At the HISS level, interstitial O near the interface of amorphous Al2O3 on amorphous InGa3Zn2O8 (0.9 Å into the amorphous InGa3Zn2O8 from interface 2, bonded to 1 Al + 1 In + 1 O at charge +2, bonded to 1 Ga + 1 In + 1 Zn at charge -2) (remark: one site in one model; includes a wider rearrangement of the stack; the defect moves or rebonds away from this site; not converged with the cell's size; its depth differs with its charge; the same calculation in HSE06 missed its lab check) shows a (0/-2) charge transition level above the a-InGa3Zn2O8 VBM of 2.17 eV. According to TASK, near-interface oxygen vacancy in a-HfO2/a-InGa3Zn2O8 (a-HfO2 side, 2.0 Å from interface 2, site with 3 Hf nearest neighbors) (remark: one site in one model; one charge is only metastable; not converged with the cell's size; a charge may be bound only by the small cell; a lower structure may be missing; the same calculation in HSE06 missed its lab check) has a (+2/0) charge transition level above the a-InGa3Zn2O8 VBM of 3.45 eV.